Simulation summary

## pekovite (SrSi₂B₂O₈)
HSE06, on the structure from r2SCAN+rVV10, of the electrons alone, at long wavelengths results
refractive index from the HSE06 hybrid functional: 1.621
optical birefringence from the HSE06 hybrid functional: 0.009
lab value: refractive index = 1.597 (at 589 nm, least principal value)

## Rb₃Lu₂(AsO₄)₃ [C2]
HSE06, on the structure from r2SCAN, of the electrons alone, at long wavelengths results
refractive index from the HSE06 hybrid functional: 1.705
optical birefringence from the HSE06 hybrid functional: 0.014

## Ca3Sc2Ti3O12 [Ia-3d]
HSE06, on the structure from r2SCAN, of the electrons alone, at long wavelengths results
refractive index from the HSE06 hybrid functional: 1.922
optical birefringence from the HSE06 hybrid functional: 0.000

## KScS2 [R-3m]
HSE06, on the structure from r2SCAN, of the electrons alone, at long wavelengths results
refractive index from the HSE06 hybrid functional: 2.188
optical birefringence from the HSE06 hybrid functional: 0.303

## MgGa₂Te₄ [I4̄]
HSE06, on the structure from r2SCAN+rVV10, of the electrons alone, at long wavelengths results
refractive index from the HSE06 hybrid functional: 2.725
optical birefringence from the HSE06 hybrid functional: 0.068

## AlF3 [P6/mmm]
HSE06, on the structure from r2SCAN+rVV10, of the electrons alone, at long wavelengths results
refractive index from the HSE06 hybrid functional: 1.328
optical birefringence from the HSE06 hybrid functional: 0.006
lab value: AlF3 (R-3c): refractive index = 1.376

## Na₂SiO₃ (sodium metasilicate) [Cmc2₁]
HSE06, on the structure from r2SCAN+rVV10, of the electrons alone, at long wavelengths results
refractive index from the HSE06 hybrid functional: 1.510
optical birefringence from the HSE06 hybrid functional: 0.016
lab value: refractive index = 1.52 (298 K, solid)

## CaSiF₆ (calcium hexafluorosilicate) [Fm3̄m]
HSE06, on the structure from r2SCAN, of the electrons alone results
refractive index from the HSE06 hybrid functional: 1.323
optical birefringence from the HSE06 hybrid functional: 0.000